We ran r2SCAN meta-GGA on tetragonal WRu (P4/mmm, tetragonal) and found that its electronic DOS in a window of about ±0.4 eV centered on the Fermi energy is 0.874 states/eV per atom and its ΔE relative to the R-3m configuration is -98.93 meV atom⁻¹.
We ran CHGNet 0.3.0 (machine-learned potential) on trigonal TiSi3O8 (P3, trigonal) and found that its volume is 18 Å^3/atom.
When hexagonal Mg14AgSb (P-6m2, hexagonal) (-1% uniaxial strain along [0001]) is calculated with SevenNet-l3i5 (machine-learned potential), the volume is 22 Å^3/atom.
We ran MACE-MPA-0 (machine-learned potential) on rhombohedral CoV2RuO6 (R3, rhombohedral) and found that its volume is 11 Å^3/atom.
When Sn2Si4C5Ge (Pm) (+2.4% uniaxial strain along [100]) is calculated with MS2, the electronic DOS in a window of about ±0.4 eV centered on the Fermi energy is 0.092 states/eV per atom, the energy relative to the unstrained structure is 4.718 meV atom⁻¹ and the uniaxial stress (+ tensile, − compressive) is 4.899 GPa.
We ran PBE+D3(BJ) on trigonal Ga8TeSe7 (P3m1, trigonal) (-2.4% biaxial strain in the (0001) plane) and found that its volume is 24 Å^3/atom.
We ran DFT (PBE) on tetragonal Cd2HfSnO6 (I4/m, tetragonal) (remark: doubtful) and found that its directional harmonic mean hole mass ⟨1/mh*⟩⁻¹ is 2.824 m0.
We ran SevenNet-l3i5+D3(BJ) (machine-learned potential) on Al3GaO6 (R3) and found that its volume is 9 Å^3/atom.
When monoclinic TaNbO4 (P21/c, monoclinic) (+3% uniaxial strain along [100], other dimensions held) is calculated with r2SCAN meta-GGA, the electronic DOS in a window of about ±0.4 eV centered on the Fermi energy is 0.404 states/eV per atom, the energy relative to the unstrained structure is 11.90 meV atom⁻¹ and the uniaxial stress (+ tensile, − compressive) is 11.02 GPa.
When Ti2Pt2SiGe (P-4m2) (-1.2% uniaxial strain along [100]) is calculated with PET-OMAD-S (machine-learned potential) (remark: without LO-TO splitting), the highest Γ-point phonon frequency is 341 cm-1.
When orthorhombic Hf3Zr (Pmm2, orthorhombic) (+2.4% biaxial strain in the (010) plane, other dimensions held) is calculated with PET-OMat-S (machine-learned potential), the energy relative to the unstrained structure is 18.14 meV atom⁻¹ and the mean in-plane stress (negative in compression) is 5.143 GPa.
When ottemannite Sn2S3 (Pnma, orthorhombic) (+3% biaxial strain in the (010) plane) is calculated with r2SCAN meta-GGA, the directional harmonic mean hole mass ⟨1/mh*⟩⁻¹ is 0.813 m0.
We ran HSE06@PBE on cubic WMoO6 (Fm-3m, cubic) (+2.4% biaxial strain in the (001) plane, other dimensions held) (remark: doubtful: the smearing may have much effect on the result) and found that its computed smallest direct gap is 1.610 eV.
When HfMn6Sn6 (P6/mmm) is calculated with DFT (PBE), the volume is 17 Å^3/atom.
We ran DFT (PBE) on a two-dimensional structure of SbVSe4 (-1.6% uniaxial strain in its plane, at right angles to a shortest lattice vector) and found that its electronic DOS in a window of about ±0.2 eV centered on the Fermi energy is 0.662 states/eV per atom and its maximum site-projected spin moment is 0.902 μB.
We ran DFT (PBE) on cubic ZrO2 (Fm-3m) (at 1.5 GPa) and found that its lattice parameter along the a axis is 5.108 Å, its volumetric mass density is 6.143 g cm⁻³, its mean NN distance is 2.212 Å, its shortest bond length from Zr to its first coordination sphere is 2.212 Å, its maximum first-shell Zr–neighbour separation r_max is 2.212 Å and its volume change is -0.625 %. Experimentally, ZrO2 (cubic fluorite, Fm-3m) at ambient pressure has a = 5.27 Å (high-temperature phase). Experimentally, ZrO2 (cubic, Fm-3m) at ambient pressure has a density of 5.89 g/cm³ (single crystal, synthetic gem cubic zirconia).
We ran PBE+D3(BJ) on rhombohedral InGaSbAs (R3m, rhombohedral) and found that its electronic DOS in a window of about ±0.2 eV centered on the Fermi energy is 0.111 states/eV per atom.
We ran PBE+D3(BJ) on monoclinic WMoSe2Te2 (P21/m, monoclinic) and found that its volume is 23 Å^3/atom.
When Ta2Nb3N5 (P-6m2) (+1.6% biaxial strain in the (0001) plane, other dimensions held) is calculated with DFT (PBEsol), the energy relative to the unstrained structure is 13.67 meV atom⁻¹ and the mean in-plane stress (negative in compression) is 12.62 GPa.
When CuPt-ordered GaAlAs2 is calculated with DFT-LDA (remark: without LO-TO splitting), the highest Γ-point phonon frequency is 364 cm-1.
We ran DFT (PBEsol) on cubic LiPb (Fd-3m, cubic) and found that its electronic DOS in a window of about ±0.2 eV centered on the Fermi energy is 0.423 states/eV per atom and its ⟨vF⟩ is 6.332 10⁵ m/s.
We ran DFT (PBEsol) on Ruddlesden–Popper Li2SrTa2O7 (I4/mmm, tetragonal) and found that its CBM effective mass is 0.41 m0.
When B1 LaP is calculated with r2SCAN meta-GGA (remark: doubtful: the gap is so narrow that the bands may be crossed or inverted), the computed smallest direct gap is 0.327 eV.
We ran DFT (PBEsol) on orthorhombic SnSi2O6 (C222, orthorhombic) (+1.6% biaxial strain in the (001) plane, other dimensions held) and found that its mean NN distance is 1.664 Å, its shortest bond length from Sn to its first coordination sphere is 1.937 Å and its maximum first-shell Sn–neighbour separation r_max is 1.937 Å.
When HfMoNbN3 (Imm2) (at 16 GPa) is calculated with DFT (PBEsol), the volume is 10 Å^3/atom.
We ran HSEsol on Na3PS2Se2 (Cc) (P1 order) (remark: doubtful: the cells may differ in a second way, such as a distortion that only some of them made, so their differences needn't come from the stated change) and found that its computed band gap Eg is 2.4 eV.
When beta-Ge3N4 is calculated with HSE06 hybrid DFT, the computed band gap Eg is 3.2 eV.
When cubic BaCl2 (Fm-3m, cubic) is calculated with DFT (PBEsol), the Poisson's ratio (Voigt–Reuss–Hill average) is 0.328, the aggregate compressional wave velocity VP is 3.735 km s⁻¹, the transverse wave speed cT in a polycrystalline solid is 1.891 km s⁻¹ and the Debye temperature (elastic) is 200.1 K.
When cubic SnSi7 (P-43m, cubic) (+1% biaxial strain in the (001) plane) is calculated with GW (G0W0@PBE), the computed band gap Eg is 0.6 eV.
We ran r2SCAN meta-GGA on LuOs2Si2 (I4/mmm) and found that its computed band gap Eg is 0.0 eV.
When hexagonal W2Mo3N5 (P-6m2, hexagonal) is calculated with PET-MAD-S 1.6 (machine-learned potential) (remark: without LO-TO splitting), the highest Γ-point phonon frequency is 516 cm-1.
We ran PBE+D3(BJ) on monoclinic HfZrSe4 (C2/m, monoclinic) (-2% uniaxial strain along [100]) and found that its energy relative to the unstrained structure is 1.377 meV atom⁻¹ and its uniaxial stress (+ tensile, − compressive) is -0.905 GPa.